At the r²SCAN+rVV10 level, the reaction Te-O + HF → Te-F + H-O of one molecule with one Te-O bond in non-crystalline TeO₂ (transition state of the reaction at one 1.89 Å bond chosen for a low-energy saddle point, where the Te under attack has 4 O neighbours and the leaving O has 2 Te, its other bond lying at 107° to this one) (remark: a learned potential made the glass; the highest of 3 saddles) shows a distance from the attacked Te to the leaving O of 1.97 Å, a distance from the attacked Te to the molecule's F of 3.18 Å, a distance from the molecule's F to the transferred H of 1.18 Å and a distance from the leaving O to the transferred H of 1.18 Å.